Simulation summary

Within DFT (LDA), an atomically thin sheet of BiSbSTe2 is found to have a VBM depth below vacuum of 5.5 eV.

Within HSEsol+SOC, the (100) surface of Sc5Bi (space group Cmmm) (4.5 Å film) (remark: doubtful: it includes the strain energy of another functional's geometry) is found to have an E_surf of 1.1 J/m².

Within DFT-HSE06, a neutral V(Te) center (site 4 of 5) in triclinic Cd6SeTe5 (space group P1, No. 1) (24-atom cell, from the pure elements) is found to have a formation energy of 2.8 eV.

orthorhombic Mo2WSi6 (space group Fmmm, No. 69) was studied in TASK, where its calculated bandgap equals 0.0 eV.

trigonal Ag7AuCu (space group P312, No. 149) was studied in MACE-MPA-0 (machine-learned potential), where its Voigt–Reuss–Hill shear modulus equals 26.41 GPa, its polycrystalline Young's modulus (Hill) equals 72.19 GPa, its maximum zone-centre vibrational frequency of the computational cell equals 142.2 cm-1, its energy relative to the composition-weighted average of Au2Ag7 and Cu2Ag7 in their P-31m forms equals -5.689 meV per atom, its ν_VRH equals 0.367 and its vL (polycrystal) equals 3.414 km/s.

A neutral Hf(Ti) center (site 1 of 2) in tetragonal Zn4Ti3Hf (space group P4/mmm, No. 123) (32-atom cell, from the pure elements) was studied in SevenNet-l3i5+D3(BJ) (machine-learned potential), where its formation energy equals 0.1 eV.

Within DFT (LDA), a neutral V(S) center in rhombohedral Tl2Pd3S2 (space group R-3m, No. 166) (28-atom cell, from the pure elements) (remark: doubtful: it includes the strain energy of another functional's geometry) is found to have a formation energy of 2.9 eV.

Within PET-OMAD-S+D3(BJ) (machine-learned potential), a neutral V(S) center (site 2 of 4) in triclinic PtSn3S4Se4 (space group P1, No. 1) (24-atom cell, from the pure elements) is found to have a formation energy of 2.2 eV.

Within rev-vdW-DF2, Mg substituting for Ge (site 2 of 3) in IrGe4 (space group P3121) (1 in 24) (remark: doubtful: it includes the strain energy of another functional's geometry) is found to have a substitutional energy of 0.3 eV.

A neutral Mg(Cd) center (site 1 of 3) in tetragonal Cd5MgTe6 (space group P-4m2, No. 115) (24-atom cell, from the pure elements) was studied in SevenNet-l3i5 (machine-learned potential), where its formation energy equals -0.8 eV.

stannite CdCu2SiTe4 was studied in HISS, where its calculated largest spacing between adjacent energy levels near the Fermi level equals 1.728 eV and its calculated energy separation between the highest filled and lowest empty states equals 1.728 eV.

Within BEEF-vdW, trigonal In2AuNi(10-10) (space group P-3m1, No. 164) (7.2 Å film) (remark: doubtful) is found to have a D(E) averaged from about 0.2 eV below to about 0.2 eV above EF of 0.474 states/eV per atom.